Within HSE06 on r²SCAN+rVV10 geometries, HfS2 (P-3m1) with 11.1% V substitution for Hf (1.7×10²¹ cm⁻³) (bulk layered host at its undoped r2SCAN+rVV10 lattice constants, regularly spaced neutral dopants, without spin-orbit effects) (remark: not checked against measurements) is found to have a mean energy of the third-lowest minority-spin V d level in the conduction band (above the valence band edge) of 3.44 eV, a bottom of the third-lowest minority-spin V d level in the conduction band (above the valence band edge) of 3.26 eV, a top of the third-lowest minority-spin V d level in the conduction band (above the valence band edge) of 3.67 eV, a filling of the third-lowest minority-spin V d level in the conduction band of 0.0 % and a share on V of the third-lowest minority-spin V d level in the conduction band of 45 %.